DFT results

Si vacancy near the Si(001)/pseudomorphic Ge interface, 7.5 Å into Si from interface 1, 4-fold Si-coordinated site; DFT-HSE06 (remark: one site in one model; one charge is only metastable; this method missed its lab check; includes rebonding); ε_vert(-1→-2) − E_V(Ge) 0.27 eV; relaxation energy after the vertical transition from charge -1 to -2 0.37 eV; ε_vert(-2→-1) − E_V(Ge) -0.28 eV; relaxation energy after the vertical transition from charge -2 to -1 0.18 eV; 1D configuration coordinate offset ΔQ, charge states -1/-2 6.1 amu^½ Å